Calculated properties

Task: estimate the r²SCAN result for Pd₅PtC₂ (palladium platinum carbide) (C2, No. 5).
Answer: mean bond length between the Pt site and its 2 nearest neighbours 2.015 Å